Computed values

- BiTaO5 (P4/n): r²SCAN+D3(BJ) electron effective mass m* 0.50 m_e
- BeMg3SeTe3 (Pmm2): DFT-PBEsol electron effective mass m* 0.22 m_e
- ZnBr3 (C2): DFT-PBEsol (remark: doubtful) electron effective mass m* 1.42 m_e
- MgCaSe2 (R3m): DFT-PBEsol electron effective mass m* 0.73 m_e
- Ti2SnGeO8 (Cmmm): DFT-PBEsol electron effective mass m* 0.59 m_e
- In2MgCl4 (C2/m): DFT-r2SCAN electron effective mass m* 0.73 m_e
- ordered Sb2STe0.5Se1.5 (Pm): r²SCAN+D3(BJ) electron effective mass m* 0.16 m_e
- HgCd3Mg2Te6 (P3m1): mBEEF electron effective mass m* 0.09 m_e
- Mo3S3Se2Te (Cm): HSE06+D3(BJ) (remark: doubtful) electron effective mass m* 0.50 m_e
- Nb2SrPb3O9 (P-3m1): DFT-PBEsol electron effective mass m* 0.50 m_e
- ordered RbAu3Se1.5S0.5 (Cm): DFT-PBEsol electron effective mass m* 0.32 m_e
- KRb2InF4 (Pm): TASK electron effective mass m* 1.39 m_e
- Pb3Mg2S4Se (R3m): r²SCAN+SOC electron effective mass m* 0.89 m_e
- SnAlRe (P4/nmm): DFT-r2SCAN (remark: doubtful: the gap is so narrow that the bands may be inverted) electron effective mass m* 0.49 m_e
- Cd3PFI2 (Pm): MS-PBEl electron effective mass m* 0.23 m_e
- Na2CuPS4 (I-4): SCAN+rVV10 electron effective mass m* 2.01 m_e
- monoclinic RbCN (Cc): mTASK electron effective mass m* 1.45 m_e
- KH2I (Pmmn): optB88-vdW electron effective mass m* 0.44 m_e
- ordered Ba0.5Sr0.5AgTeF (P4mm): r²SCAN-L electron effective mass m* 0.28 m_e
- ordered SrMgSi0.25Ge0.75 (Pm): DFT-r2SCAN (remark: doubtful: the gap is so narrow that the bands may be inverted) electron effective mass m* 0.30 m_e
- AlLiS2 (P-3m1): DFT-PBEsol electron effective mass m* 0.42 m_e
- Ba3SrPb2S8 (C2): DFT-HSE06 (remark: doubtful) electron effective mass m* 0.65 m_e
- ordered AlAs0.2Sb0.8 (R3m): SCAN electron effective mass m* 0.14 m_e
- Ca2In3GaTe8 (Pm): DFT-r2SCAN electron effective mass m* 0.29 m_e
- ScAsO4 (Cmmm): AK13 electron effective mass m* 0.44 m_e
- Mg3MnSe4 (P-42m): HISS electron effective mass m* 0.23 m_e
- NaAsSe2 (R-3m): DFT-PBEsol electron effective mass m* 0.14 m_e
- RhNaS2 (R-3m): BLYP electron effective mass m* 0.37 m_e
- AlY3As4 (R3m): DFT-PBEsol electron effective mass m* 0.15 m_e
- InSrP (P3m1): DFT (LDA) electron effective mass m* 0.24 m_e
- ScCsO2 (P4/nmm): r²SCAN-L electron effective mass m* 1.09 m_e
- Sc2Te3 (P21/m): DFT-r2SCAN electron effective mass m* 0.64 m_e